| formula | symmetry | case | functional | remark | result |
|---|---|---|---|---|---|
| zincblende boron nitride | - | manganese atom occupying a boron lattice site, charge +2, spin 1, about Td symmetry, nucleus: B with 4 N at 1.56 to 1.58 Å, 4.44 Å from the atom with the most spin, mean of 12 alike | DD-PBE0 on HSE06 geometries | - | a_iso(¹¹B) 0.06 MHz; ¹¹B anisotropic hyperfine constant b (A∥ = a + 2b) 0.29 MHz; ¹¹B nuclear quadrupole coupling eQV_zz/h 0.32 MHz; spin density integrated over the atom's Voronoi cell 0.000 electrons |
| wurtzite GaN | P63mc | B on Ga's site next to Cd on Ga's site, charge 0, spin 1/2, about C1 symmetry, nucleus: B with 4 N at 1.61 to 1.67 Å, part of the defect, 1.61 Å from the atom with the most spin | PBEsol on HSE06 geometries | - | a_iso(¹¹B) -10.2 MHz; ¹¹B anisotropic hyperfine constant b (A∥ = a + 2b) 0.98 MHz; spin density integrated over the atom's Voronoi cell -0.003 electrons |
| wurtzite aluminium nitride | P6₃mc, No. 186 | boron atom occupying an aluminum lattice site paired with a missing aluminum atom, charge -1, spin 1, about C1 symmetry, nucleus: B with 4 N at 1.59 to 1.66 Å, part of the defect, 1.59 Å from the atom with the most spin | HSE06 | in a test radical the isotropic part was over 25% off the all-electron value | a_iso(¹¹B) -11.8 MHz; ¹¹B anisotropic hyperfine constant b (A∥ = a + 2b) 1.34 MHz |
| 4H-carborundum | - | boron atom occupying a silicon lattice site paired with a gallium atom occupying a silicon lattice site, 4H polytype, charge -1, spin 1/2, on the hexagonal site of Si and the hexagonal site of Si, about C1 symmetry, nucleus: B with 4 C at 1.67 to 1.82 Å, part of the defect, 1.67 Å from the atom with the most spin | DD-PBE0 on HSE06 geometries | - | a_iso(¹¹B) -16.3 MHz; ¹¹B anisotropic hyperfine constant b (A∥ = a + 2b) 1.58 MHz; ¹¹B nuclear quadrupole coupling eQV_zz/h 0.72 MHz; spin density integrated over the atom's Voronoi cell 0.005 electrons |